DFT results

1. hydrogen-passivated (2×1) reconstruction of the silicon (001) surface, outside the reaction site, reaction B2H6(g) → BH3* + BH3(g) (dissociative adsorption; one BH3 stays on the Si atom) at the two atoms of one dimer (bare Si and bare Ge), 2.36 nm² surface cell: ωB97M-V//r2SCAN+rVV10 (remark: r2SCAN+rVV10 missed its lab check on barriers; a lower path may exist; no saddle was found) activation barrier (from the adsorbed state) 1.03 eV, overall barrier (largest rise from any state to a later one, desorption included) 1.03 eV
2. methylated amorphous SiO$_{2}$ with 2.8 × 10¹⁴ Si-CH$_{3}$/cm² and 1.4 × 10¹⁴ OH/cm² (SiOCH model), reaction O-H* + Ru(EtCp)2 → O-Ru(EtCp)* + EtCpH (Ru(EtCp)2 = bis(ethylcyclopentadienyl)ruthenium), 1.45 nm² supercell: rev-vdW-DF2//r2SCAN+rVV10 (remark: r2SCAN+rVV10 missed its lab check on barriers; a higher saddle may lie on the way; one patch of a glass that a learned potential made; the slab may have a lower form) activation barrier (from the adsorbed state) 1.98 eV, transition-state energy (relative to the separated reactants) 1.20 eV
3. Si(100)-(2×1), with one F on each dimer atom, etch step (*Si)2SiF2 → the surface without it + SiF2(g) (SiF2 leaving; once the site has reacted with 1 F2), 1.18 nm² cell: rev-vdW-DF2//r2SCAN+rVV10 (remark: r2SCAN+rVV10 missed its lab check on barriers; the saddle may be that of another motion) activation barrier 2.37 eV, reverse barrier (from the adsorbed products) 0.14 eV, overall barrier (largest rise from any state to a later one, desorption included) 2.65 eV
4. (0001) surface of β-Si$_{3}$N$_{4}$ with 6.0 NH$_{2}$ nm⁻² and 6.0 NH nm⁻², etch step (*N)2(*NH)Si(NH2) + HF(g) → (*N)2(*NH)SiF + NH3(g) (HF replacing NH2, with a neighbouring group of the surface as the proton's relay), 1.50 nm² surface cell: r2SCAN+rVV10 (remark: this method missed its lab check on barriers; a higher saddle may lie on the way; the saddle covers only a later part of the step) activation barrier (from the adsorbed state) 1.57 eV, transition-state energy (relative to the separated reactants) 0.77 eV